{"compound": "LaYSc2O6", "space_group": "P4/mmm, #123", "method": "LDA", "remark": "doubtful: it includes the strain energy of another functional's geometry", "formation energy [eV per atom]": -3.6}
{"compound": "MgSn2TeO6", "space_group": "Fm-3m, #225", "method": "r2SCAN", "formation energy [eV per atom]": -1.4}
{"compound": "Zr4VN5", "space_group": "R-3m, #166", "method": "PET-OMat-S (machine-learned potential)", "formation energy [eV per atom]": -1.6}
{"compound": "TiSiC2", "space_group": "P63mc, #186", "method": "r2SCAN", "theoretical smallest direct gap [eV]": 1.484}
{"compound": "ordered GeSe0.75Te0.25", "space_group": "Pm, #6", "system": "-2.4% biaxial strain in the (001) plane", "method": "r2SCAN+rVV10", "lattice constant a [Å]": 4.473, "lattice constant b [Å]": 3.798, "lattice constant c [Å]": 11.33, "density [g/cm³]": 5.650, "mean distance to the nearest neighbour [Å]": 2.566, "shortest distance from Te to its first shell of neighbours [Å]": 2.697}
{"compound": "Ta4NbW3C4", "space_group": "Pm, #6", "method": "PBEsol", "density of states within about 0.4 eV of the Fermi level [states/eV per atom]": 0.354}
{"compound": "In2S3", "space_group": "R-3m, #166", "system": "on the lattice of Sb2S3", "method": "LDA", "shear modulus (Hill average) [GPa]": 17.25, "Young's modulus (Hill average) [GPa]": 41.10, "elastic constant C11 [GPa]": 96.78, "elastic constant C12 [GPa]": 32.59, "elastic constant C13 [GPa]": 7.05}
{"compound": "Ga2BAs3", "space_group": "P3m1, #156", "system": "+1% biaxial strain in the (0001) plane", "method": "MACE-MPA-0 (machine-learned potential)", "energy relative to the unstrained cell [meV/atom]": 1.901, "mean in-plane stress, positive in tension [GPa]": 1.470}